Si: silicon with 4 C added, structure afc6fc by PBEsol → energy from the start 2.89 eV
HfO2: polar orthorhombic HfO2 with 1 La, 1 O, 1 Y and 2 H added, and 2 Hf removed, in charge state −2, structure 19bc73 by PBEsol → energy from the start -1.84 eV
GaN: GaN with 1 F, 1 O and 2 H added, and 1 Ga and 1 N removed, in charge state −1, structure 80e9b8 by PBEsol → energy from the start -6.81 eV
ZrO2: monoclinic ZrO2 with 2 O, 1 Si and 1 H added, and 1 Zr removed, in charge state −1, structure a628e2 by PBEsol → energy from the start -0.76 eV
SiO2: α-quartz with 1 N and 2 Si added, and 1 O removed, in charge state −1, structure ecdb0e by PBEsol → energy from the start -6.05 eV